Simulation summary

baddeleyite-type HfO2, La_Hf-C_O, charge state -1, 4-fold coordinated O site, C1 symmetry; PBEsol at r2SCAN's lattice; d(C–O) at the defect 1.552 Å
monoclinic ZrO2, Y_Zr-C_O, charge state -1, 4-fold coordinated O site, C1 symmetry; HSE06 at r2SCAN's lattice; d(C–O) at the defect 1.536 Å
pristine cobalt (0001) substrate, C atom (in C5MoO5; bonded to O and Mo; one of 3 alike) of the adsorbed product of the step Mo(CO)6 → Mo(CO)5* + CO*, adsorbed at a surface density of 1.19 × 10¹⁴ per cm²; r2SCAN+rVV10 (remark: the product may have lower forms); d(C–O) 1.14 Å; d(C–Mo) 2.04 Å; height relative to the topmost heavy atom of the surface before adsorption 3.1 Å
pristine palladium (111) substrate, C atom (in C5O5W; bonded to O and W; one of 2 alike) of reacted W(CO)6 (split into C5O5W (on Pd) and CO (on Pd)), adsorbed at a surface density of 0.95 × 10¹⁴ per cm²; r2SCAN+rVV10 (remark: other products may be lower); d(C–O) 1.15 Å; d(C–W) 2.05 Å; height relative to the topmost heavy atom of the surface before adsorption 2.5 Å
bare Ir(111), C atom (bonded to O and Co; one of 2 alike) of intact adsorbed dicobalt hexacarbonyl tert-butylacetylene, coverage 0.63 per nm²; r2SCAN+rVV10 (remark: partly dissociated, with a bond stretched by over 18%; at best metastable, as a reacted form is lower); d(C–O) 1.14 Å; d(C–Co) 1.74 Å; height relative to the topmost heavy atom of the surface before adsorption 3.9 Å
(3NH2 + NH3)/GaN(0001) with one adsorbate on each top-layer Ga, C atom (in C5HF6O2, which has no bond to the surface; bonded to O and 2 C; one of 2 alike) of reacted hexafluoroacetylacetone (enol) (split into C5HF6O2 (with no bond to the surface) and H (on N)), adsorbed at a surface density of 0.95 × 10¹⁴ per cm²; r2SCAN+rVV10 (remark: the slab has an unscreened polarization field; other products may be lower); d(C–O) 1.26 Å; shortest C–C bond 1.39 Å; d_max(C–C) 1.54 Å; height relative to the topmost heavy atom of the surface before adsorption 2.9 Å
ZrHfO4 (Pc, monoclinic), V_O-C_O, polar ortho. phase, Hf and Zr (001) planes stacked alternately, O site of coordination number 3, net charge +2, C1 defect symmetry; DFT (r2SCAN); d(C–O) at the defect 1.567 Å; net μ_spin 0 μ_B